Calculated properties

ZnMgO2 [Cm, No. 8], Cm chemical order, 50% hetero-pairs
functional: SevenNet-0 (machine-learned potential)
E_rel (reference: Cm ordering, 56% unlike pairs): 0.033 meV per atom

GaInAs2 [Cm, No. 8]
functional: PET-OMat-S+D3(BJ) (machine-learned potential)
E_rel (reference: Cm ordering, 56% unlike pairs): 14.57 meV per atom

AlGaSb2 [Cm, No. 8], Cm chemical order, 39% hetero-pairs
functional: r2SCAN
E_rel (reference: Cm ordering, 56% unlike pairs): -0.829 meV per atom